Formula & Space group & System & Method & Remark & Result \\
\hline
CoAgAl & I4mm, tetragonal & +0.8% [001] uniaxial strain & r2SCAN & - & mean Fermi velocity 4.690 10⁵ m/s \\
SiNi₃ & Pm-3m, cubic & keeping the PtNi₃ lattice & PBE & - & mean Fermi velocity 1.549 10⁵ m/s; largest spin moment on one atom 0.000 μB \\
BaC₂ & P6/mmm, hexagonal & - & PBE & - & mean Fermi velocity 8.079 10⁵ m/s \\
Cu₂PtNi & Cmmm, orthorhombic & - & PBE & - & mean Fermi velocity 2.702 10⁵ m/s; largest spin moment on one atom 0.250 μB; Drude plasma energy (mean over directions) 5.558 eV; resistivity times mean free path, ρλ (mean over directions) 7.232 10⁻¹⁶ Ω m² \\
RuRh & R-3m, rhombohedral & under biaxial strain of -0.75% in the (11-20) plane & revTPSS & - & mean Fermi velocity 6.214 10⁵ m/s; energy relative to the unstrained cell 3.644 meV/atom; mean in-plane stress, positive in tension -5.440 GPa \\
AuIn₂ & C2/m, monoclinic & - & PBEsol & doubtful & mean Fermi velocity 12.52 10⁵ m/s \\
HfVN₂ & P-6m2, hexagonal & - & RPBE & doubtful & mean Fermi velocity 3.371 10⁵ m/s \\
FeIr₃ & Pm-3m, cubic & - & PBEsol & doubtful & mean Fermi velocity 5.129 10⁵ m/s; largest spin moment on one atom 0.746 μB \\
Ga₂AsBi & P-4m2, tetragonal & - & PBEsol+D3(BJ) & doubtful & mean Fermi velocity 9.195 10⁵ m/s \\
In₂Bi & P6/mmm, hexagonal & - & PBE & - & mean Fermi velocity 9.274 10⁵ m/s \\
LiPb & P-6m2, hexagonal & - & revTPSS & doubtful & mean Fermi velocity 11.24 10⁵ m/s \\
hcp Ir & - & under 20 GPa & r2SCAN & doubtful & mean Fermi velocity 5.790 10⁵ m/s \\